Calculated properties

We ran rVV10 on Ga3PAsSb [Cm] (remark: doubtful: it includes the strain energy of another functional's geometry) and found that its formation energy per atom is -0.2 eV per atom.
When rhombohedral FrRb2Ag3As2 [#166] is calculated with MS2 (remark: doubtful), the hole effective mass (harmonic mean over directions) is 0.616 m_e.
We ran GGA-PBEsol on tetragonal KNaAl2Si2 [#99] and found that its mean atomic volume is 23 Å3/atom.
When trigonal Ga6As5Sb [#156] is calculated with GGA-PBEsol, the C44 is 31.74 GPa, the Poisson's ratio (Voigt–Reuss–Hill average) is 0.254, the Vickers hardness (empirical model) is 5.726 GPa, the polycrystalline longitudinal sound velocity is 4.631 km s⁻¹, the v_t (polycrystal) is 2.661 km s⁻¹ and the elastic Debye temperature θ_D is 306.6 K.
When tetragonal Ta2Si3C4Ge [#119] is calculated with PBEsol+SOC (remark: doubtful), the density of states within about 0.2 eV of the Fermi energy is 0.514 states/eV per atom.
When monoclinic BiSAt [#11] is calculated with LDA, the lowest optical-branch frequency at the BZ center (negative for an imaginary mode) is 36.59 1/cm.
When cubic Mo6CuAg [#200] is calculated with PET-OMat-S (machine-learned potential), the formation energy per atom is 0.3 eV per atom.
We ran r²SCAN on orthorhombic Al3BAs4 [#38] (cell parameters taken from Al3BP4) and found that its calculated lowest direct bandgap is 0.892 eV.